At the r2SCAN level, interstitial oxygen near the interface of SiO2 on Si3N4 (5.8 Å into the amorphous SiO2 from interface 1, bonded to 1 O + 1 Si at charge 0, bonded to 2 Si at charge -2) (remark: one site in one model; one charge is only metastable; the defect moves or rebonds away from this site; its depth differs with its charge; the same calculation in HSE06 missed its lab check) shows a (0/-2) charge transition level above the a-Si3N4 VBM of -0.38 eV and a (-1/-2) charge transition level above the a-Si3N4 VBM of -1.20 eV.